First-principles data

Task: estimate the r2SCAN result for tetragonal GaIr2Y3 (P4/mmm).
Answer: states at Fermi level with spin-orbit coupling 0.44 per eV per atom

Q: What does r2SCAN give for Ba2InSn3 (Cm)?
A: The states at Fermi level with spin-orbit coupling is 0.43 per eV per atom.

Q: What does r2SCAN give for La2MgIr2 (Immm)?
A: The states at Fermi level with spin-orbit coupling is 0.62 per eV per atom and the cohesive energy with spin-orbit coupling is 5.10 eV/atom.

Q: What does r2SCAN give for MnCo2Pt9 (P4/mmm)?
A: The states at Fermi level with spin-orbit coupling is 0.81 per eV per atom and the cohesive energy with spin-orbit coupling is 5.14 eV/atom.

Q: What does r2SCAN+rVV10 give for tetragonal Bi2AuLa (I4/mmm)?
A: The states at Fermi level with spin-orbit coupling is 0.38 per eV per atom.

Q: What does r2SCAN give for tetragonal SnIr2La5 (I4/mcm)?
A: The states at Fermi level with spin-orbit coupling is 0.88 per eV per atom.

Q: What does r2SCAN give for monoclinic Sn2In2Ba2As (C2/m)?
A: The states at Fermi level with spin-orbit coupling is 0.22 per eV per atom.

Task: estimate the r2SCAN+rVV10 result for monoclinic NpTlRb2Se4 (P2/m).
Answer: states at Fermi level with spin-orbit coupling 0.30 per eV per atom

Q: What does r2SCAN give for hexagonal SnInZr4N2 (P-6m2)?
A: The states at Fermi level with spin-orbit coupling is 0.43 per eV per atom.

Task: estimate the r2SCAN result for ZrTi3Sb2As2 (P3m1).
Answer: states at Fermi level with spin-orbit coupling 0.38 per eV per atom

Q: What does r2SCAN give for orthorhombic Zn2Au3Ag3 (Cmcm)?
A: The states at Fermi level with spin-orbit coupling is 0.31 per eV per atom.

Task: estimate the r2SCAN result for cubic OsYbF6 (Fm-3m).
Answer: states at Fermi level with spin-orbit coupling 1.30 per eV per atom

Q: What does r2SCAN give for triclinic Pd14Te (P-1)?
A: The states at Fermi level with spin-orbit coupling is 1.18 per eV per atom.

Task: estimate the r2SCAN result for L12 ZrIr3 (Pm-3m).
Answer: states at Fermi level with spin-orbit coupling 0.65 per eV per atom and cohesive energy with spin-orbit coupling 6.98 eV/atom

Task: estimate the r2SCAN result for beta-AgMgSb (P4/nmm).
Answer: states at Fermi level with spin-orbit coupling 0.10 per eV per atom

Q: What does r2SCAN give for orthorhombic W3Ta (Immm)?
A: The states at Fermi level with spin-orbit coupling is 0.33 per eV per atom and the cohesive energy with spin-orbit coupling is 7.67 eV/atom.